Si(100)-(2×1), with one H on each dimer atom, C atom (in C5H5Co; bonded to H, 2 C and Co; one of 5 alike) of the adsorbed product of the step Si-H* + CoCp2 → Si-Co(C5H5)* + CpH, coverage 0.85 per nm² by r²SCAN ΔSCF on r²SCAN+rVV10 geometries (remark: not checked against measurements; the product may have lower forms; less sure, as electrons probably drifted into a level that the hole pulls down) → core-level C 1s binding-energy shift (relative to C bonded to 4 H in gaseous CH4) -1.44 eV, final-state (screening) part of the C 1s shift (relative to C bonded to 4 H in gaseous CH4) -3.36 eV
amorphous SiO2 with 4.1 OH per nm², C atom (in C7H9O2Si; bonded to 3 H and O) of the adsorbed product of the step O-SiPh(OMe)2* + H2O → O-SiPh(OH)(OMe)* + MeOH (earlier: SiPh(OMe)3 binds at O-H and loses OMe as MeOH), coverage 0.69 per nm² by PBEsol ΔSCF on r²SCAN+rVV10 geometries (remark: not checked against measurements; one small patch, and a learned potential made the glass; the surface is metastable, as it has a lower form; the product may have lower forms) → core-level C 1s binding-energy shift (relative to C bonded to 3 H and O in gaseous SiPh(OMe)3) 0.22 eV
cubic diamond (C), interstitial B, charge +1, atom: C with 4 C at 1.40 to 1.58 Å, 2.2 Å from the defect by r²SCAN ΔSCF (remark: such values missed their lab check) → core-level C 1s binding-energy shift (relative to the perfect crystal) 1.32 eV, initial-state part of the C 1s shift (relative to the perfect crystal) 1.34 eV, final-state (screening) part of the C 1s shift (relative to the perfect crystal) -0.02 eV
adsorbate-free Mo(110), C atom (bonded to 3 H and Al; one of 2 alike) of intact adsorbed AlMe2Cl, areal coverage of 0.89 per square nanometer by r²SCAN ΔSCF on r²SCAN+rVV10 geometries (remark: not checked against measurements; at best metastable, as a reacted form is lower) → core-level C 1s binding-energy shift (relative to C bonded to 3 H and Al in gaseous AlMe2Cl, after adding the adsorbate-free surface's work function) -1.80 eV, initial-state part of the C 1s shift (relative to C bonded to 3 H and Al in gaseous AlMe2Cl, after adding the adsorbate-free surface's work function) 1.00 eV, final-state (screening) part of the C 1s shift (relative to C bonded to 3 H and Al in gaseous AlMe2Cl, after adding the adsorbate-free surface's work function) -2.80 eV
clean α-Al2O3(0001) surface, C atom (in C2H7Si; bonded to 3 H and Si; one of 2 alike) of reacted SiHMe3 (split into C2H7Si (on Al and O) and CH3 (on Al)), areal coverage of 0.73 per square nanometer by r²SCAN ΔSCF on r²SCAN+rVV10 geometries (remark: not checked against measurements; other products may be lower) → core-level C 1s binding-energy shift (relative to C bonded to 3 H and Si in gaseous SiHMe3) -0.58 eV, initial-state part of the C 1s shift (relative to C bonded to 3 H and Si in gaseous SiHMe3) 0.42 eV, final-state (screening) part of the C 1s shift (relative to C bonded to 3 H and Si in gaseous SiHMe3) -1.00 eV
hydroxylated (-111) face of monoclinic-phase HfO2 bearing 2.3 terminal and 2.3 bridging OH groups per square nanometer, C atom (in C5H7O2; bonded to H and 2 C) of reacted acetylacetone (enol) (split into C5H7O2 (on Hf) and H (on O)), areal coverage of 0.76 per square nanometer by r²SCAN ΔSCF on r²SCAN+rVV10 geometries (remark: not checked against measurements; other products may be lower) → core-level C 1s binding-energy shift (relative to C bonded to H and 2 C in gaseous Hacac) -0.62 eV, initial-state part of the C 1s shift (relative to C bonded to H and 2 C in gaseous Hacac) 0.62 eV, final-state (screening) part of the C 1s shift (relative to C bonded to H and 2 C in gaseous Hacac) -1.24 eV
pristine RuAl(110), C atom (bonded to 2 F, and to 2 Ru of the surface) of intact adsorbed CF2, areal coverage of 1.00 per square nanometer by RPBE ΔSCF on r²SCAN+rVV10 geometries (remark: not checked against measurements; at best metastable, as a reacted form is lower) → core-level C 1s binding-energy shift (relative to C bonded to 2 F in gaseous CF2, after adding the adsorbate-free surface's work function) -6.56 eV
NH2- and NH-covered beta-phase Si3N4(0001) (6.0 and 6.0 per nm², respectively), C atom (in C2H6In; bonded to 3 H and In; one of 2 alike) of the adsorbed product of the step N-H* + InMe3 → N-InMe2* + CH4, areal coverage of 0.67 per square nanometer by r²SCAN ΔSCF on r²SCAN+rVV10 geometries (remark: not checked against measurements; the product may have lower forms) → core-level C 1s binding-energy shift (relative to C bonded to 3 H and In in gaseous InMe3) -2.03 eV, initial-state part of the C 1s shift (relative to C bonded to 3 H and In in gaseous InMe3) -1.02 eV, final-state (screening) part of the C 1s shift (relative to C bonded to 3 H and In in gaseous InMe3) -1.01 eV
pristine NiAl(110), C atom (bonded to H, 2 C and Co; one of 5 alike) of intact adsorbed CoCp(CO)2, areal coverage of 1.08 per square nanometer by r²SCAN ΔSCF on r²SCAN+rVV10 geometries (remark: not checked against measurements) → core-level C 1s binding-energy shift (relative to C bonded to H, 2 C and Co in gaseous CoCp(CO)2, after adding the adsorbate-free surface's work function) -1.68 eV, initial-state part of the C 1s shift (relative to C bonded to H, 2 C and Co in gaseous CoCp(CO)2, after adding the adsorbate-free surface's work function) 0.76 eV, final-state (screening) part of the C 1s shift (relative to C bonded to H, 2 C and Co in gaseous CoCp(CO)2, after adding the adsorbate-free surface's work function) -2.44 eV
adsorbate-free Rh(111), C atom (bonded to H, 2 C and Mg; one of 5 alike) of intact adsorbed MgCp2, areal coverage of 1.01 per square nanometer by RPBE ΔSCF on r²SCAN+rVV10 geometries (remark: not checked against measurements; partly dissociated, with a bond stretched by over 18%; at best metastable, as a reacted form is lower; a charge-transfer final state, so the main line may lie higher) → core-level C 1s binding-energy shift (relative to C bonded to H, 2 C and Mg in gaseous MgCp2, after adding the adsorbate-free surface's work function) -0.60 eV
Ru(0001) with a quarter monolayer of atomic oxygen adsorbed at hcp hollows in a (2×2) arrangement, C atom (bonded to 3 H and C; one of 2 alike) of intact adsorbed 3-hexyne, areal coverage of 0.99 per square nanometer by PBEsol ΔSCF on r²SCAN+rVV10 geometries (remark: not checked against measurements) → core-level C 1s binding-energy shift (relative to C bonded to 3 H and C in gaseous hexyne, after adding the adsorbate-free surface's work function) -0.99 eV
clean NiSi(010) slab (Miller indices referred to the Pnma cell with b shortest), C atom (in C4F5; bonded to 2 C, and to Ni of the surface) of reacted hexafluorobutadiene (split into C4F5 (on Ni and Si) and F (on Si)), areal coverage of 0.89 per square nanometer by RPBE ΔSCF on r²SCAN+rVV10 geometries (remark: not checked against measurements; the thin slab distorts; the surface is metastable, as it has a lower form; other products may be lower) → core-level C 1s binding-energy shift (relative to C bonded to 2 C and F in gaseous C4F6, after adding the adsorbate-free surface's work function) -6.16 eV